DFT results

We ran LDA on r²SCAN+rVV10 geometries on a vacancy of oxygen at the 180-degree domain wall on (100) in polar orthorhombic (Pca21) Hf0.5Zr0.5O2 (with the tetragonal pattern reversed and the polar layers in register, cations ordered in planes that alternate along c, charge +1, defect at (0.25, 0.75, 0.25) of the non-polar parent's cell, 3-fold O site, one defect per 51 Å² of wall) (remark: not checked against measurements; the wall doesn't stay at some places; the wall slides freely from some places; uncorrected for its images' field, which can attract the wall) and found that its binding energy of the defect to the domain wall, positive for attraction is 0.534 eV.
We ran HSE06 + Boltzmann transport with a constant mean free path on CaNi2Si (P63/mmc) (r2SCAN structure) (remark: the same calculation in r2SCAN missed its lab check; so anisotropic that a polycrystal's value can lie far from the mean) and found that its weak-field ordinary Hall coefficient at 295 K with the magnetic field along the a axis is -2.84 ×10⁻¹⁰ m³/C, its ordinary Hall resistivity per unit field ρH/B at 295 K for weak B along c (negative for electron-like conduction) is 1.55 ×10⁻¹⁰ m³/C and its ordinary ⟨RH⟩ (295 K, B → 0, orientation average) is -1.38 ×10⁻¹⁰ m³/C.